- PtSSe [#8], atomically thin sheet, 2-layer-thick film: optB88-vdW (remark: doubtful) E_vac − E_VBM 5.21 eV
- Fe₂₆Al [#225]: r2SCAN meta-GGA mean density of states in a window of roughly ±0.4 eV centred on E_F 0.814 states/eV per atom, spin polarization near E_F -68.43 %, largest single-site spin moment (m_max) 2.923 μ_B
- ThCs₂I₄Br₂ [#139]: HSE06 hybrid DFT electron band mass 0.98 m_0
- CoCuSn2 [P-6m2], neutral Sn-on-Cu antisite, 32-atom cell: DFT (PBEsol) mean density of states in a window of roughly ±0.4 eV centred on E_F 0.707 states/eV per atom
- CaIn2Ir4Sn4 [I-42m], (001) surface, 4.8 Å film: r²SCAN+SOC mean density of states in a window of roughly ±0.2 eV centred on E_F 0.758 states/eV per atom
- Mo₄W₅(110) slab [#139], t_film = 13.3 Å: DFT (PBEsol) E_surf 3.28 J/m^2
- CuBa₂Si₃ [#69]: DFT-LDA mean density of states in a window of roughly ±0.4 eV centred on E_F 0.411 states/eV per atom
- Cu₂V₃(001) slab [#139], t_film = 6.9 Å: PET-OMat-S (machine-learned potential) E_surf 1.94 J/m^2